{"compound": "YRuRhSi2", "space_group": "I-4m2", "method": "DFT-r2SCAN", "wavelength (dip in reflectance) [nm]": 610, "reflectance (dip in reflectance) [%]": 50}
{"compound": "Ca2RuIrGe2", "space_group": "Ibam, no. 72", "method": "DFT-r2SCAN", "wavelength (dip in reflectance) [nm]": 470, "reflectance (dip in reflectance) [%]": 36}
{"compound": "K3Pd3P2", "space_group": "R-3m, no. 166", "method": "DFT-r2SCAN", "wavelength (dip in reflectance) [nm]": 470, "reflectance (dip in reflectance) [%]": 14}
{"compound": "Sc3HfZr2N6", "space_group": "C2/m, no. 12", "method": "DFT-r2SCAN", "wavelength (dip in reflectance) [nm]": 480, "reflectance (dip in reflectance) [%]": 1}